First-principles data

At the PBEsol+D3 level, a sheet of rhombohedral lead cadmium telluride (PbCdTe₂) [No. 160] (2L) (remark: doubtful) shows an electron affinity of 4.19 eV.

According to hybrid DFT (HSE06), the (001) facet of ST12 germanium (7.1 Å layer with hydrogen surface passivation) has an electron affinity of 3.45 eV.

At the DFT-PBEsol level, the (10-10) facet of cinnabar-type cadmium(II) telluride [No. 154] (d_slab = 5.3 Å) shows an electron affinity of 4.06 eV. As measured, CdTe (cubic, F-43m) has an electron affinity of 4.28 eV.

At the DFT (LDA) level, the (11-20) surface of Al2AsSb [R3m] (14.6 Å film) shows an electron affinity of 4.66 eV.

At the PBEsol+D3 level, the (110) facet of α-dilithium oxide (d_slab = 13.1 Å) shows an electron affinity of 1.39 eV.

At the hybrid DFT (HSE06) level, a sheet of rucklidgeite (PbBi₂Te₄) [No. 166] (1 monolayer) shows an electron affinity of 4.29 eV.

According to HSE06@PBE, a sheet of monoclinic hafnium zirconium sulfide (HfZrS₄) [No. 11] (2L) has an electron affinity of 4.86 eV.

According to PBE+D3(BJ), the (11-20) surface of AlB3P2As2 [R3m] (3.4 Å film) has an electron affinity of 3.99 eV.